Task: estimate the r²SCAN result for the (71-2) surface of HfTi2Nb4Mo (C2/m).
Answer: E$_{surf}$ 2.20 J/m2

Q: What does r²SCAN give for orthorhombic Cd2 Mg1 O4 Sr1 (Pmn2$_{1}$)?
A: The ε$_{inf}$ is 3.84, the lowest optical phonon frequency at Γ is 61 cm-1, the highest Γ-point phonon frequency including LO–TO splitting is 598 cm-1 and the average frequency ω$_{avg}$ of the polar lattice vibrations is 298 cm-1.